Computed values

## P63/mmc AlTi4N3(0001) on P-3m1 Ba5Ta4O15(0001)
r2SCAN+rVV10 results
shortest interfacial contact distance: 2.03 angstrom
interface dipole: 3.12 eV

## film of CoSi(111) [P213] on Cu2O(111) [Pn-3m]
r2SCAN+rVV10 results
shortest interfacial contact distance: 1.66 angstrom
interface dipole: 0.51 eV

## film of PtSb(10-11) [P63/mmc] on CoF2(110) [P42/mnm]
r2SCAN+rVV10 results
shortest interfacial contact distance: 2.43 angstrom
interface dipole: -1.06 eV

## film of Rh(110) [Fm-3m] on AgI(110) [F-43m]
r2SCAN+rVV10 results
shortest interfacial contact distance: 2.65 angstrom
interface dipole: -1.50 eV